Calculated properties

alpha-cobalt metal (P6_3/mmc), chromium at a substitutional site, 1-in-36 replacement
functional: PBEsol
remark: doubtful
unit cell dimension a: 2.459 Å
lattice constant c: 3.962 Å
average nearest-neighbor distance at the 12-coordinate dopant site: 2.451 Å
lattice volume change on a per-atom basis: -0.125 %

BaAg2SnSe3Te (P1), In substituting for Sn, 1 in 4
functional: r2SCAN
unit cell dimension a: 6.724 Å
cell length b: 6.702 Å
lattice constant c: 6.862 Å
average nearest-neighbor distance at the 4-coordinate dopant site: 2.640 Å
lattice volume change on a per-atom basis: -1.675 %

NbReS2Te2 (Imm2)
functional: PBEsol
unit cell dimension a: 6.983 Å
cell length b: 7.440 Å
lattice constant c: 10.28 Å
crystal density: 7.444 g/cc
average nearest-neighbor distance ⟨dNN⟩: 2.493 Å
minimum interatomic distance: 2.351 Å

monoclinic Cs2In2As2O (C2/m)
functional: HSE06
unit cell dimension a: 13.18 Å
cell length b: 4.362 Å
lattice constant c: 8.593 Å
crystal density: 5.173 g/cc
average nearest-neighbor distance ⟨dNN⟩: 2.595 Å
lattice angle β of the conventional cell: 120.7 deg

B6P5As (Cm)
functional: r2SCAN
unit cell dimension a: 16.81 Å
cell length b: 3.235 Å
lattice constant c: 5.602 Å

rhombohedral MgLa2GeO6 (R-3), lanthanum-site potassium, 1-in-6 replacement
functional: r2SCAN
unit cell dimension a: 5.529 Å
lattice constant c: 13.38 Å
average nearest-neighbor distance at the 3-coordinate dopant site: 2.648 Å
lattice volume change on a per-atom basis: 0.615 %

HfZrAg (I4mm)
functional: r2SCAN
unit cell dimension a: 3.234 Å
lattice constant c: 11.98 Å
crystal density: 10.01 g/cc
average nearest-neighbor distance ⟨dNN⟩: 2.999 Å
minimum interatomic distance: 2.970 Å

SrLaRu2Si2 (P4mm)
functional: r2SCAN
unit cell dimension a: 4.261 Å
lattice constant c: 7.451 Å

trigonal Sc2GeSb2Te7 (P-3m1)
functional: r2SCAN+rVV10
unit cell dimension a: 4.203 Å
lattice constant c: 24.17 Å

rhombohedral YTl2InBr6 (R3)
functional: r2SCAN
unit cell dimension a: 8.152 Å
lattice constant c: 20.10 Å

rhombohedral perovskite LaCuO3
functional: r2SCAN
unit cell dimension a: 5.496 Å
lattice constant c: 13.16 Å
crystal density: 7.247 g/cc
average nearest-neighbor distance ⟨dNN⟩: 2.053 Å
average nearest-neighbor distance around La (CN = 9): 2.637 Å
experiment: a = 5.499, c = 13.217 Å (trigonal)

rhombohedral Ba6IrPtAu2 (R3), gold-site mercury (site 2 of 2), with 25% mercury
functional: r2SCAN
unit cell dimension a: 8.088 Å
lattice constant c: 21.79 Å
average nearest-neighbor distance at the 6-coordinate dopant site: 3.495 Å
lattice volume change on a per-atom basis: 1.188 %

monoclinic BeGePAs (Cc), phosphorus-site carbon, 1-in-8 replacement
functional: r2SCAN
unit cell dimension a: 7.402 Å
cell length b: 7.418 Å
lattice constant c: 6.405 Å
average nearest-neighbor distance at the 4-coordinate dopant site: 1.906 Å
lattice volume change on a per-atom basis: -3.202 %

tetragonal RuIr5 (P4/mmm)
functional: r2SCAN
unit cell dimension a: 2.711 Å
lattice constant c: 11.50 Å
crystal density: 20.87 g/cc
average nearest-neighbor distance ⟨dNN⟩: 2.699 Å
minimum interatomic distance: 2.688 Å

triclinic Cd5Zn2Se3Te4 (P1)
functional: PBEsol
unit cell dimension a: 4.369 Å
cell length b: 9.775 Å
lattice constant c: 10.74 Å

tetragonal Pt12GaSn3 (P4/mmm)
functional: r2SCAN
unit cell dimension a: 4.001 Å
lattice constant c: 15.95 Å

monoclinic Ti5Pt3Ni2Ge5 (C2), germanium-site phosphorus (site 1 of 3), 1-in-10 replacement
functional: r2SCAN
unit cell dimension a: 12.97 Å
cell length b: 5.807 Å
lattice constant c: 9.164 Å
average nearest-neighbor distance at the 10-coordinate dopant site: 2.721 Å
lattice volume change on a per-atom basis: -0.631 %

trigonal Cd6STe5 (P3m1), cadmium-site gallium (site 4 of 6), 1-in-18 replacement
functional: r2SCAN
unit cell dimension a: 4.554 Å
lattice constant c: 22.36 Å
average nearest-neighbor distance at the 4-coordinate dopant site: 2.750 Å
lattice volume change on a per-atom basis: -0.178 %

TiWMoAl9 (Fmm2), Zn substituting for Al (next to 8 Al, 1 Mo, 1 Ti and 2 W), 1 in 27
functional: r2SCAN
unit cell dimension a: 5.356 Å
cell length b: 8.353 Å
lattice constant c: 16.09 Å
average nearest-neighbor distance at the 12-coordinate dopant site: 2.766 Å
lattice volume change on a per-atom basis: -0.234 %

ThSi2-type yttrium disilicide, yttrium-site lead, 1-in-10 replacement
functional: PBEsol
unit cell dimension a: 3.948 Å
lattice constant c: 14.60 Å
average nearest-neighbor distance at the 12-coordinate dopant site: 3.110 Å
lattice volume change on a per-atom basis: 1.327 %

fcc elemental rhodium, tin at a substitutional site, 1-in-27 replacement
functional: r2SCAN
unit cell dimension a: 3.824 Å
average nearest-neighbor distance at the 12-coordinate dopant site: 2.728 Å
lattice volume change on a per-atom basis: 1.489 %

trigonal SrMnCr2O8 (P-3)
functional: r2SCAN
remark: not the ground state
unit cell dimension a: 5.444 Å
lattice constant c: 6.856 Å

Ba5TaN4F2 (Cm), P substituting for N (4-fold site), 1 in 12
functional: r2SCAN
unit cell dimension a: 6.466 Å
cell length b: 10.49 Å
lattice constant c: 8.003 Å
mean distance between the dopant and the closest atom: 2.440 Å
lattice volume change on a per-atom basis: 3.543 %

monoclinic Y3Sc2InN6 (P2/m)
functional: HSE06
unit cell dimension a: 4.735 Å
cell length b: 4.707 Å
lattice constant c: 7.503 Å